Calculated properties

1. Cs2VCl4F2 (space group C2/m): r2SCAN+U+rVV10 cell volume per atom 27.4 Å³ per atom
2. Nd2MoN4 (space group Fddd): r2SCAN cell volume per atom 16.3 Å³ per atom